First-principles data

formula  symmetry  theory  result
CoNiMgCuSe4  P63/mmc  r2SCAN+rVV10  max. atomic moment 1.06 μ_B; saturation magnetization 0.00 T; Fermi-level spin polarization magnitude 0.00 %; E(lowest non-FM order) − E(FM) -53 meV per magnetic atom
CaCr2Bi2  P21/m  r2SCAN meta-GGA  max. atomic moment 3.27 μ_B; saturation magnetization 0.00 T; Fermi-level spin polarization magnitude 0.00 %